Calculations on the reaction Si-O + H2O → Si-OH + H-O of one molecule with one Si-O bond in a-HfSiO4 (at one typical 1.62 Å bond of the attacked SiO4 unit, leaving O shared by 2 Si with a bond angle of 140°, transition-state values) with r²SCAN+rVV10 (remark: a learned potential made the glass; the highest of 2 saddles) yield a Bader charge on Si at the site of attack of 3.26 e, a Bader charge q(O) of the leaving atom of -1.54 e, a Bader charge of the oxygen from the molecule of -1.47 e and a Bader charge on the transferred H atom of 0.69 e.